First-principles data

trigonal HfSc3C2Sb2 (P3m1, no. 156)
functional: N12
remark: doubtful: it includes the strain energy of another functional's geometry
energy of formation: -0.7 eV/atom

YCu3Ga2 (P6/mmm), Zn substituting for Ga, 1 in 12
functional: HSE06
density of states within about 0.4 eV of the Fermi level: 0.390 states/eV per atom

monoclinic W3TaSi8 (C2/m, no. 12), (001)-oriented surface, 4.0 Å thick film
functional: PET-OMat-S (machine-learned potential)
surface energy: 2.2 J/m2

Fe2Pt2PdMn2Ni (C2/m)
functional: SOGGA
net moment: 1.7 μB/atom

Ga3Al3N5Sb (P3m1), O substituting for N (site 1 of 5), 20% O
functional: MS-PBEl
density of states within about 0.4 eV of the Fermi level: 0.097 states/eV per atom

monoclinic Fe13Si2 (C2/m, no. 12), (100)-oriented surface, 11.3 Å thick film
functional: r²SCAN
net moment: 2.3 μB/atom

rhombohedral CuCo3 (R-3m, no. 166), (11-20)-oriented surface, 6.1 Å thick film
functional: MACE-MPA-0 (machine-learned potential)
surface energy: 2.3 J/m2

monoclinic ZnCdMg2O4 (Pm, no. 6), neutral point defect Va_Cd (site 2 of 2), 32 atoms/cell
functional: PBEsol
calculated widest gap near the Fermi level: 1.311 eV
calculated gap between filled and empty levels: 0.000 eV

tetragonal Ga2MgTe4 (I-4, no. 82), point defect Ca_Mg, 1-in-5 replacement
functional: HSE06
calculated widest gap near the Fermi level: 2.269 eV
calculated gap between filled and empty levels: 2.269 eV

orthorhombic GaInSe2 (Pmm2, no. 25), two-dimensional crystal, 1 monolayer
functional: MACE-MPA-0+D3(BJ) (machine-learned potential)
cleavage energy: 0.3 J/m2

orthorhombic Ga6V6Hf (Immm, no. 71), neutral point defect Ga_V (site 1 of 2), 26 atoms/cell
functional: r²SCAN
density of states within about 0.4 eV of the Fermi level: 0.697 states/eV per atom

monoclinic HgSn5Se6 (C2/m, no. 12), neutral point defect Va_Sn (site 3 of 3), 36-atom simulation cell, with respect to the elemental phases
functional: PBEsol
defect formation energy: 0.7 eV

tetragonal HgSn2S3 (I4/mmm, no. 139), (110)-oriented surface, 11.5 Å thick film
functional: LDA
electron affinity: 4.2 eV

monoclinic GaIn7Se7S (Pm, no. 6), neutral point defect O_i, 32 atoms/cell
functional: EV93
calculated widest gap near the Fermi level: 1.151 eV
calculated gap between filled and empty levels: 1.151 eV

monoclinic Nb2PdS6 (C2/m, no. 12)
functional: TM
density of states within about 0.4 eV of the Fermi level: 0.158 states/eV per atom

triclinic WSc15Si32 (P1, no. 1)
functional: r2SCAN+SOC
density of states within about 0.4 eV of the Fermi level: 0.340 states/eV per atom